Simulation summary

transition-state theory on r2SCAN+rVV10 run on bare Ru(0001) surface, reaction [C2H3O2]* + HfCl4 → Cl* + [C2H3O2]HfCl3* at a full inhibitor layer of acetic acid (bound by AcOH → C2H3O2* + ½ H2; 7.6 per nm²), less one molecule per cell,, 10 Pa gas pressure, 1.57 nm² cell (remark: not checked against measurements; a higher saddle may lie on the way; with estimated vibrations) finished: Arrhenius parameter E_a for the rate constant from the adsorbed state at 250 °C = 0.69 eV, log10(A / s⁻¹) for the reaction from the adsorbed state at 250 °C = 13.1, log10[k(250 °C)/s⁻¹] for the adsorbed precursor state reacting = 6.4, log k_b (base 10, backward reaction, s⁻¹) at 250 °C = 1.2, log10 of the forward turnover frequency in s⁻¹ at 250 °C, neglecting the reverse reaction = 4.1
optB88-vdW//rev-vdW-DF2 run on CH3NH adsorbed on Si-terminated tetragonal WSi2(112) (remark: the same calculation in rev-vdW-DF2 missed its lab check) finished: E_form (ref. CH4(g), NH3(g), H2(g)) = -0.28 eV